Simulation summary

1. Mn 4-mer on Si(111) with a complete CH3 termination of one CH3 on every top Si atom, not reacted with the substrate: rev-vdW-DF2 (remark: the same calculation in r2SCAN+rVV10 missed its lab check; rests on an intact structure that is metastable against reacting with the surface; the program warned about an electronic state; its magnetic state differs between methods) energy difference between heaped or upright and flat-lying structures (former minus latter) 0.00 eV
2. 5 Zn atoms clustered on an α-cristobalite SiO2(101) surface having 4.9 single surface hydroxyls (one OH per Si) per nm², not reacted with the substrate: r2SCAN+rVV10 (remark: this method missed its lab check; a larger cell may hold a lower, longer shape; the flat form isn't level) energy difference between heaped or upright and flat-lying structures (former minus latter) -0.55 eV
3. a 2-atom Pt cluster on θ-TaN(0001), with a full layer of NH in the places of the next N, unreacted with the surface: PBEsol (remark: the same calculation in r2SCAN+rVV10 missed its lab check; rests on an intact structure that is metastable against reacting with the surface; an idealized termination) energy difference between heaped or upright and flat-lying structures (former minus latter) -0.75 eV
4. cluster of 4 Sb atoms on pristine, unpassivated wurtzite ZnO(10-10), not reacted with the substrate: PBEsol (remark: the same calculation in r2SCAN+rVV10 missed its lab check; the flat form isn't level) energy difference between heaped or upright and flat-lying structures (former minus latter) 0.20 eV